formula, symmetry, system, theory, remark, result
wurtzite aluminum nitride, "P6_3mc, hexagonal", "Si_Al-N_i associate, charge +1, spin 1/2, about Cs symmetry, nucleus: Al with 5 N at 1.90 to 2.17 Å, 2.17 Å from the atom with the most spin", DD-PBE0 on HSE06 geometries, "the sign means little, as η is near 1", e²qQ/h of ²⁷Al -3.60 MHz
sapphire (aluminum oxide), -, "Re_Al, charge -1, spin 1/2, about C1 symmetry, nucleus: Al with 6 O at 1.81 to 1.99 Å, 3.51 Å from the atom with the most spin", HSE06 hybrid DFT, -, e²qQ/h of ²⁷Al -4.12 MHz; EFG asymmetry (V_xx − V_yy)/V_zz 0.56; spin density integrated over the atom's Voronoi cell 0.002 electrons; atomic s spin population ρ_s (PAW sphere) 0.001 electrons; net p-electron spin within the atom's projector augmented-wave sphere 0.001 electrons